First-principles data

Formula; Space group; System; Functional; Result
ordered Hf0.5Zr0.5SeTe; P3m1; superlattice period 1 + 1; DFT (LDA); calculated E_gap 0.00 eV
Ni4In3Sn3; P2/c; superlattice period 2 + 2; DFT-HSE06; formation enthalpy -0.19 eV per atom